First-principles data

Task: estimate the SevenNet-0 (machine-learned potential) result for the (0001) surface of alpha-quartz GeO2 in P3221 (9.6 Å film).
Answer: specific surface energy 0.5 J m⁻²

Q: What does GGA-PBEsol give for the (001) surface of Au6Ag in C2/m (19.1 Å film)?
A: The specific surface energy is 1.2 J m⁻².

Q: What does r²SCAN give for the (010) surface of Ga3AlN4 in Cm (4.8 Å film) (remark: doubtful: it includes the strain energy of another functional's geometry)?
A: The specific surface energy is 2.2 J m⁻².

Task: estimate the GGA-PBE result for the (10-10) surface of wurtzite ZnTe in P63mc (11.1 Å film) (remark: doubtful: it includes the strain energy of another functional's geometry).
Answer: specific surface energy 0.2 J m⁻²
In experiments on ZnTe (F-43m), the surface energy is 0.56 J/m² ((110) face, fracture energy, fracture experiments).

Q: What does GGA-PBE give for the (110) face of MnFe in No. 123 (5.1 Å slab) (remark: doubtful: it includes the strain energy of another functional's geometry)?
A: The specific surface energy is 3.5 J m⁻².

Task: estimate the GGA-PBEsol result for the (11-20) face of CdZnSeTe in No. 156 (4.3 Å slab).
Answer: specific surface energy 0.2 J m⁻²

Q: What does optB88-vdW give for the (010) face of HfTiSi₄ in No. 38 (7.2 Å slab) (remark: doubtful: it includes the strain energy of another functional's geometry)?
A: The specific surface energy is 2.1 J m⁻².

Task: estimate the BLYP+D3 result for the (100) surface of ZnAs in Pbca (8.6 Å film).
Answer: specific surface energy 0.8 J m⁻²

Task: estimate the RPBE result for the (001) face of eta-AuSn₄ in No. 68 (13.0 Å slab) (remark: doubtful: it includes the strain energy of another functional's geometry).
Answer: specific surface energy 0.3 J m⁻²

Q: What does r²SCAN give for the (100) face of In₂BAs₃ in No. 44 (5.9 Å slab)?
A: The specific surface energy is 0.5 J m⁻².

Q: What does MACE-MPA-0 (machine-learned potential) give for the (010) face of ScGaN₂ in No. 59 (6.7 Å slab)?
A: The specific surface energy is 0.9 J m⁻².

Q: What does PBE+D3(BJ) give for the (0001) face of β-trisilicon tetranitride in No. 176 (7.3 Å slab) (remark: doubtful: it includes the strain energy of another functional's geometry)?
A: The specific surface energy is 3.0 J m⁻².
When Si3N4 (phase not stated) is measured, the mean surface energy is 1.8 J/m² (clean powder).